Calculated properties

Compound, Symmetry, System, Method, Remark, Energy of formation [eV/atom], measured
yttrium scandium nitride (Y3Sc4N7), "C2/m, No. 12", "C2/m-type order, 52% pairs of dissimilar atoms", LAK, doubtful: it includes the strain energy of another functional's geometry, -1.95, -
niobium tin telluride (NbSnTe4), -, nanosheet, GGA-PBE, -, -0.23, -
chromium molybdenum oxide (Cr2MoO9), "Cmmm, No. 65", -, GGA-PBE, -, -1.46, -
Hf2GeSiO8, "I-4m2, No. 119", -, r²SCAN, -, -3.20, -
IrNi3GeSi3, Pm, -, DFT-LDA, doubtful: it includes the strain energy of another functional's geometry, -0.55, -
magnesium mercury bromide (MgHgBr4), "P-4m2, No. 115", -, LDA+SOC, doubtful: it includes the strain energy of another functional's geometry, -1.17, -
yttrium phosphide (YP), "Fm-3m, No. 225", -, MACE-MPA-0 (machine-learned potential), -, -1.64, "formation enthalpy = -73.7 kcal/mol, or -1.6 eV/atom (NaCl type)"
HfSi4CGe4, "R3m, No. 160", -, rev-vdW-DF2, -, 0.28, -
Au3PdSb, P2/m, -, DFT-LDA, -, 0.04, -
hafnium zirconium oxide (HfZrO4), "Cmmm, No. 65", -, r²SCAN, -, -3.72, -
rock-salt TiN, Fm-3m, -, SevenNet-l3i5 (machine-learned potential), -, -1.78, "formation enthalpy = -80.5 kcal/mol, or -1.75 eV/atom (face-centred cubic)"
FeCo, R-3m, -, MACE-MPA-0 (machine-learned potential), -, 0.05, -